DFT results

Q: What does one-shot HSE06 on r2SCAN+rVV10 orbitals and geometries give for a free-standing (011) slab of polar orthorhombic (Pca21) Hf0.5Zr0.5O2 with 8 cation layers (polarization along the c axis, alternating Hf/Zr layers, coverage of 3 HCl per 37 Å² on each surface) (remark: not checked against measurements; the bare film is only metastable; it may have no barrier to the lower form; some molecules are loosely bound and turn easily; sensitive to the arrangement of H; only metastable)?
A: The ionization energy shift with respect to the bare film (referenced to the bulk band edge, average of both faces) is 1.90 eV.